Simulation summary

crystal & space group & system & theory & remark & calculated band gap [eV] & expt. \\
\hline
Nb2Pd4InGa & Pmmm & +6.75% shear strain between [001] and [100] & r2SCAN & - & 0.00 & - \\
Al$_2$PdF$_8$ & C2/m, no. 12 & - & PBEsol+DMFT & - & 4.61 & - \\
NbTiSe$_2$Te$_2$ & P3m1, no. 156 & - & LDA & - & 0.00 & - \\
Mg$_2$SnZn$_2$Se$_5$ & I4mm, no. 107 & - & PBEsol & - & 0.00 & - \\
MoWC2 & P-6m2 & - & HSE06 & - & 0.00 & band gap 0 eV (hexagonal, a metal, no gap) \\
Pd$_3$Ir$_3$Fe & Cm, no. 8 & - & HSE06 & not the ground state & 0.00 & - \\
InCuNi$_2$ & Pmmn, no. 59 & - & mBEEF & - & 0.00 & - \\
hexagonal SrNiO3 & P63/mmc & +3% uniaxial strain along [1-100], other dimensions held & r2SCAN+rVV10 & - & 1.67 & - \\